First-principles data

- InGaZnO$_{4}$ in a low-density amorphous state at 5.53 g/cm³, nearest metal to an H on metal at interstitial H (charge -1): r2SCAN ΔSCF (remark: not checked against measurements; a learned potential made the glass; most sites include a lasting rearrangement of the glass; most sites probably have a lower form) 1σ spread of the Ga 2p core-level binding-energy shift over 7 sites where that atom is Ga 0.19 eV
- In-Ga-Zn oxide (amorphous, 1:2:1 metal atomic ratio), metal with a share of the trapped electrons at an O vacancy holding one H (charge -1; with two electrons trapped on metals): LAK ΔSCF on r2SCAN geometries (remark: not checked against measurements; a learned potential made the glass; some sites may ionize in a larger cell; some sites aren't minima in HSE06; some sites include a lasting rearrangement of the glass; most sites are probably less stable than at charge +1) 1σ spread of the Ga 2p core-level binding-energy shift over 8 sites where that atom is Ga 0.27 eV, 1σ spread of the In 3d core-level binding-energy shift over 11 sites where that atom is In 0.18 eV
- In-Ga-Zn oxide (amorphous, 1:3:6 metal atomic ratio), metal with a share of the trapped electrons at interstitial H (charge -1; with two electrons trapped on metals): HSE06 ΔSCF on r2SCAN geometries (remark: not checked against measurements; a learned potential made the glass; some sites include a lasting rearrangement of the glass; most sites are probably less stable than at charge +1) 1σ spread of the Ga 2p core-level binding-energy shift over 5 sites where that atom is Ga 0.09 eV
- amorphous Ga-Zn oxide (Ga:Zn = 1:2), metal atom (of those within 4 Å) whose 1s level changes most at interstitial H (charge +1): HSE06 ΔSCF on r2SCAN geometries (remark: not checked against measurements; a learned potential made the glass; most sites include a lasting rearrangement of the glass) 1σ spread of the Ga 2p core-level binding-energy shift over 5 sites where that atom is Ga 0.30 eV
- In-Ga-Zn oxide (amorphous, 2:1:2 metal atomic ratio), nearest metal to an H on metal at an O vacancy holding one H (charge +1): HSE06 ΔSCF on r2SCAN geometries (remark: not checked against measurements; a learned potential made the glass) 1σ spread of the Ga 2p core-level binding-energy shift over 6 sites where that atom is Ga 0.13 eV
- In-Ga-Zn oxide (amorphous, 3:1:2 metal atomic ratio), metal atom (of those within 4 Å) whose 1s level changes most at interstitial H (charge +1): LAK ΔSCF on r2SCAN geometries (remark: not checked against measurements; a learned potential made the glass; some sites aren't minima in HSE06; some sites include a lasting rearrangement of the glass) 1σ spread of the Ga 2p core-level binding-energy shift over 6 sites where that atom is Ga 0.39 eV, 1σ spread of the In 3d core-level binding-energy shift over 10 sites where that atom is In 0.23 eV
- In-Ga-Zn oxide (amorphous, 3:1:1 metal atomic ratio), metal with a share of the trapped electrons at an O vacancy holding one H (charge -1; with two electrons trapped on metals): LAK ΔSCF on r2SCAN geometries (remark: not checked against measurements; a learned potential made the glass; most sites may ionize in a larger cell; some sites include a lasting rearrangement of the glass; most sites are probably less stable than at charge +1) 1σ spread of the Ga 2p core-level binding-energy shift over 5 sites where that atom is Ga 0.34 eV, 1σ spread of the In 3d core-level binding-energy shift over 10 sites where that atom is In 0.28 eV
- In-Ga-Zn oxide (amorphous, 4:2:3 metal atomic ratio), nearest metal to an H on metal at an O vacancy holding one H (charge +1): r2SCAN ΔSCF (remark: not checked against measurements; a learned potential made the glass; some sites include a lasting rearrangement of the glass) 1σ spread of the Ga 2p core-level binding-energy shift over 7 sites where that atom is Ga 0.13 eV, 1σ spread of the Zn 2p core-level binding-energy shift over 4 sites where that atom is Zn 0.10 eV
- amorphous In-Ga oxide (In:Ga = 1:1), metal atom (of those within 4 Å) whose 1s level changes most at interstitial H (charge +1): HSE06 ΔSCF on r2SCAN geometries (remark: not checked against measurements; a learned potential made the glass; some sites include a lasting rearrangement of the glass) 1σ spread of the Ga 2p core-level binding-energy shift over 6 sites where that atom is Ga 0.31 eV, 1σ spread of the In 3d core-level binding-energy shift over 10 sites where that atom is In 0.25 eV